Simulation summary

Within revPBE0, strontium palladium hydride (SrPdH6) (R-3m) (uniaxial strain ∥ [0001]: -2.25%) is found to have a computed energy band gap of 3.48 eV. yttrium zinc platinum germanide (YZnPtGe2) (F222) was studied in HSE06, where its computed energy band gap equals 0.00 eV. strontium nickel germanide (SrNiGe3) (Fmm2) was studied in HSE12s, where its computed energy band gap equals 0.00 eV. Within HSE06, titanium orthosilicate (TiSiO4) (I4_1/a) is found to have a computed energy band gap of 4.24 eV. the Zr-Hf-In compound Zr2HfIn3 (P4/mmm) was studied in WC, where its computed energy band gap equals 0.00 eV. AgHfPO5 (C2/c) was studied in DD-r2SCANH+SOC, where its computed energy band gap equals 5.91 eV. the Mg-Zn-Ni compound Mg2ZnNi (P4/mmm) was studied in HISS, where its computed energy band gap equals 0.00 eV. ordered SnS0.2Se0.6Te0.2 (R3m) (uniaxial strain ∥ [0001]: -1.5%) was studied in HSE06, where its computed energy band gap equals 0.00 eV. Within DD-RSH-CAM, sodium vanadium oxide (Na3VO8) (I-42m) is found to have a computed energy band gap of 5.93 eV. Within HSE06, AgTlSSe (I212121) is found to have a computed energy band gap of 0.20 eV. ordered AlP0.8Sb0.2 (I-4m2) was studied in evGW0@r2SCAN, where its computed energy band gap equals 1.61 eV. Within M06-2X, Ba2AgCuTe2F2 (P-4m2) (P = 3 GPa) is found to have a computed energy band gap of 5.10 eV. the Pd-Ga compound PdGa (Pm-3m) was studied in HSE06, where its computed energy band gap equals 0.00 eV. the Pd-Ag-Sn compound Pd2AgSn (P4/mmm) was studied in SCAN, where its computed energy band gap equals 0.00 eV. the Pt-Ag-Cu compound PtAgCu3 (R3m) (cell parameters taken from NiAgCu3) was studied in HSE06, where its computed energy band gap equals 0.00 eV. AuAsS2 (Pm) (cell parameters taken from AuPS2) was studied in PBEsol+D3, where its computed energy band gap equals 0.21 eV. ordered Cd0.25Mg0.75Se0.25Te0.75 (R3m) (P = 2 GPa) was studied in r2SCAN+D3(BJ), where its computed energy band gap equals 1.90 eV. AcAg2BSeS3 (P1) was studied in rSCAN, where its computed energy band gap equals 0.86 eV. B2Al2N3As (Cmm2) was studied in r²SCAN, where its computed energy band gap equals 0.00 eV. Within r²SCAN, ordered ZrSiTe0.5Se0.5 (P4mm) (+2% biaxial strain in (110), no Poisson relaxation) is found to have a computed energy band gap of 0.00 eV. Within AM05, the Fe-Co-Pt compound FeCo3Pt2 (P2/m) is found to have a computed energy band gap of 0.00 eV. Within HSE06, BaPdO3 (P6322) is found to have a computed energy band gap of 3.47 eV. Within SCAN, ordered Mg0.75Zn0.25S0.25Te0.75 (Pmm2) is found to have a computed energy band gap of 2.07 eV. Within HSE06, the Nb-Rh compound NbRh (P4/mmm) is found to have a computed energy band gap of 0.00 eV. Measurements on it find a band gap of 0 eV (L1_0, a metal, no gap).